Computed values

Formula  Space group  Case  Theory  Remark  Result
CaGe₂O₇Zr  C2, No. 5  -  r²SCAN  -  mean electron effective mass 0.50 m_e
InMnF3  Ama2  (100) surface, 8.1 Å film  HSE06  not the ground state; doubtful: the result may have an error that comes from the set-up or the analysis  largest spin moment on one atom 4.317 μB